{"formula": "monoclinic hafnium oxide", "sg": "P21/c, #14", "case": "(Sc_Hf + H_i) complex, charge -1, spin 1/2, about C1 symmetry, nucleus: Sc with 7 O at 2.10 to 2.23 Å and 1 H at 2.38 Å, part of the defect, 4.14 Å from the atom with the most spin", "xc": "HSE06 hybrid DFT", "remark": "not checked against measurements; this charge is never the stable one", "C_Q(⁴⁵Sc) [MHz]": 5.34, "asymmetry parameter η": 0.60}